Computed values

α-Ga2O3 (R-3c) with Ce on 1.56% of the Ga sites (6.5×10²⁰ cm⁻³), periodic array of neutral dopants, at the undoped r2SCAN lattice, no spin-orbit coupling / r2SCAN (remark: the same calculation in HSE06 missed its lab check; dopant states pin the Fermi level, so the carrier count is an estimate) / calculated doping-induced change in the separation of the host-like conduction and valence band edges 0.083 eV
Zn2SnO4 (P4122) with Ge on 12.5% of the Sn sites (1.5×10²¹ cm⁻³), periodic array of neutral dopants, at the undoped r2SCAN lattice, no spin-orbit coupling / TASK on r2SCAN geometries (remark: the same calculation in HSE06 missed its lab check) / calculated doping-induced change in the separation of the host-like conduction and valence band edges -0.016 eV
Sn-doped InSb (F-43m, 9.0×10²⁰ cm⁻³, 6.25% of In sites substituted), periodically arranged neutral impurities, cell dimensions from r2SCAN+rVV10 for the undoped crystal, no spin-orbit interaction / TASK on r2SCAN geometries (remark: the same calculation in HSE06 missed its lab check) / calculated doping-induced change in the separation of the host-like conduction and valence band edges -0.142 eV
Ga-doped InAs (F-43m, 5.6×10²⁰ cm⁻³, 3.12% of In sites substituted), periodically arranged neutral impurities, cell dimensions from r2SCAN+rVV10 for the undoped crystal, no spin-orbit interaction / TASK on r2SCAN geometries (remark: the same calculation in HSE06 missed its lab check) / calculated doping-induced change in the separation of the host-like conduction and valence band edges -0.029 eV
Al-doped CdTe (F-43m, 2.3×10²⁰ cm⁻³, 1.56% of Cd sites substituted), periodically arranged neutral impurities, cell dimensions from r2SCAN+rVV10 for the undoped crystal, no spin-orbit interaction / LAK on r2SCAN geometries (remark: the same calculation in HSE06 missed its lab check) / calculated doping-induced change in the separation of the host-like conduction and valence band edges -0.025 eV
monoclinic Ga2O3 (β phase, C2/m) with a substitutional Nb density of 6.3×10²⁰/cm³ (1.67% of the Ga lattice sites), ordered neutral dopants, site CN = 6 (O neighbors), undoped-host lattice (r2SCAN), site sym. m, w/o SOC / LAK on r2SCAN geometries (remark: the same calculation in HSE06 missed its lab check; dopant states pin the Fermi level, so the carrier count is an estimate) / calculated doping-induced change in the separation of the host-like conduction and valence band edges 0.063 eV
Hf_Zn-doped Zn2SnO4 (P4122) at 6.25% site fraction, 1.5×10²¹ Hf/cm³, neutral dopant in a periodic supercell, site coordinated by 6 O, undoped r2SCAN lattice parameters, site symmetry 2, without SOC / TASK on r2SCAN geometries (remark: the same calculation in HSE06 missed its lab check; another form is close in energy, and other methods may prefer it) / calculated doping-induced change in the separation of the host-like conduction and valence band edges -0.073 eV
Ga:MgZnO2 (Pmc2₁) at [Ga] = 6.6×10²⁰ cm⁻³, i.e. 3.12% of the Zn sites, ordered alloy, periodic dopants in charge state q = 0, undoped lattice parameters from r2SCAN, w/o SOC / r2SCAN (remark: the same calculation in HSE06 missed its lab check) / calculated doping-induced change in the separation of the host-like conduction and valence band edges -0.045 eV